Crystal  Symmetry  Case  Theory  Remark  Surface energy per unit area [J/m2]
Cs3Eu2F9  P-3m1  (10-11) surface  r²SCAN+rVV10  -  0.33
KBa4B3N6  Im-3m  (100) face  r2SCAN  may be polar  1.34
Cr3Ta7O19  Pm  (010) face  r2SCAN  may be polar  0.88
V3W2B4C3  P-6m2  (10-11) face  r2SCAN  -  3.34